Simulation summary

With HSE06 ΔSCF on r2SCAN+rVV10 geometries, we obtain for a C atom (in C8H8O2Ru; bonded to O and Ru; one of 2 alike) of the adsorbed product of the step Ru(chd)(CO)3 → Ru(chd)(CO)2* + CO (chd = 1,3-cyclohexadiene) on low-cristobalite SiO2 (101) facet terminated by single silanols at 4.9/nm² (adsorption density 0.61 nm⁻²) (remark: not checked against measurements; the product may have lower forms) a core-level C 1s binding-energy shift (relative to C bonded to O and Ru in gaseous Ru(chd)(CO)3) of -1.01 eV.